compound & symmetry & case & method & result \\
\hline
Pt$_{3}$IrS$_{8}$ & P2/m & temperature: 300 & Boltzmann equation in the hybrid HSE06 & mean phonon thermal conductivity at room temperature from Boltzmann transport with the HSE06 hybrid functional 41.82 W/m-K; HSE06 Boltzmann-transport lattice thermal conductivity κ$_{l}$ along the poorest-conducting direction at room temperature 4.17 W/m-K; anisotropy factor κ$_{lat}$(max)/κ$_{lat}$(min) at room temperature from the BTE with the HSE06 hybrid functional 21.47; average phonon linewidth-to-frequency ratio at room temperature from the Boltzmann transport equation with HSE06 0.28 %; relative weight of the Wigner coherence term in κ$_{lat}$ at room temperature (BTE with the HSE06 hybrid functional) 0.43 % \\
In$_{2}$Al$_{3}$BiSb$_{4}$ & R3m & - & HSE06+D3 & magnetic moment per atom 0.00 μ_B/atom \\
LiGeB$_{3}$ & Pa-3 & - & DFT-r2SCAN & magnetic moment per atom 0.00 μ_B/atom \\
GaAlO$_{3}$ & R3c & temperature: 300, grain: 20 & DFT-HSE06 & lattice thermal conductivity along the c axis at room temperature (BTE, HSE06) 18.72 W/m-K \\
BiGeTe3 & R-3 & - & DFT-HSE06 & magnetic moment per atom 0.00 μ_B/atom \\
K$_{4}$Sr$_{28}$Sn$_{11}$Bi$_{28}$ & P23 & temperature: 300 & r2SCAN+rVV10 & lattice thermal conductivity along the most conductive direction at room temperature (BTE, r2SCAN) 0.29 W/m-K; isotopically pure average lattice thermal conductivity at room temperature (r2SCAN, BTE) 0.29 W/m-K; four-phonon contribution to the total scattering rate of heat-carrying phonons at room temperature (BTE, r2SCAN) 8.6 %; phonon mean-free-path at a normalised accumulated thermal conductivity of 0.5 at room temperature (Peierls–Boltzmann equation, r²SCAN) 19.3 nm; κ$_{L}$ along a at room temperature (BTE, r2SCAN) 0.29 W/m-K; lattice contribution to the thermal conductivity along b at room temperature (Boltzmann transport, r2SCAN meta-GGA) 0.29 W/m-K \\
BaLa$_{3}$LuSi$_{3}$O$_{13}$ & P2$_{1}$ & temperature: 300 & Boltzmann equation in the hybrid HSE06 & mean phonon thermal conductivity at room temperature from Boltzmann transport with the HSE06 hybrid functional 1.33 W/m-K; HSE06 Boltzmann-transport lattice thermal conductivity κ$_{l}$ along the poorest-conducting direction at room temperature 1.19 W/m-K; anisotropy factor κ$_{lat}$(max)/κ$_{lat}$(min) at room temperature from the BTE with the HSE06 hybrid functional 1.25; mean relative phonon linewidth at room temperature (HSE06) 3.4 %; relative weight of the Wigner coherence term in κ$_{lat}$ at room temperature (BTE with the HSE06 hybrid functional) 35.41 % \\
Na$_{4}$Li$_{8}$Sn$_{3}$Sb & R3m & - & DFT-r2SCAN & spectral width of the hyperbolic region 0.24 eV; chroma C* 8; lightness in CIE L*a*b* colour space 65; CIELAB a* 0.00; CIE b* -8; minimum plasma frequency over polarization directions 0.63 eV \\
Ag2MgSiTe4 & No. 82 & temperature: 900, bands: hse06, carriers: electrons, doping: 19 & AMSET without the carriers' screening of phonons (r2SCAN's bands fitted to HSE06's, with spin-orbit coupling) & polar optical phonon (POP) fraction of intrinsic electron scattering at 900 K 82 %; electron POP scattering rate at 900 K (undoped crystal) 108.6 per ps; AMSET-predicted Seebeck coefficient α at 900 K for 10¹⁹ cm⁻³ electron doping -381 μV K⁻¹ \\
Ag$_{2}$GaAlSe$_{4}$ & I-4 & - & r2SCAN+rVV10 & magnetic moment per atom 0.00 μ_B/atom \\
NaLiCa$_{4}$Sb$_{2}$O$_{2}$ & P2/m & - & HSE06 with spin-orbit coupling where it matters, averaged at 300 K, over all directions & HSE06 mean hole effective mass m$_{h}$* 0.34 mₑ \\
Ni$_{3}$CuP$_{8}$ & C2/m & - & DFT-r2SCAN & density 4.79 g/cm3; formation energy with respect to competing phases 78 meV per atom; atomization energy per atom 4.04 eV per atom; DOS at the Fermi level 0.33 per eV per atom \\
YTiN$_{2}$ & R-3m & - & DFT-r2SCAN & elastic shear modulus 156 GPa; modulus of elasticity 379 GPa \\
Ga4Te3Se3 & P1 & - & r2SCAN+rVV10 & formation energy with respect to competing phases 19 meV per atom \\
Fe4WO9 & P-1 & - & r2SCAN+U, with HSE06's ε∞ & highest zone-centre phonon wavenumber with the longitudinal-optical (LO) correction 886 cm^-1; largest principal refractive index 2.49 \\
(11-20) C14 WBe$_{2}$ surface & P6$_{3}$/mmc & - & DFT-r2SCAN & surface energy σ 3.47 J m-2 \\